Calculated properties

At the HISS level, the (10-10) surface of Sc3Zn4Si2 [P-62m] (16.7 Å film) shows a computed band gap of 0.00 eV.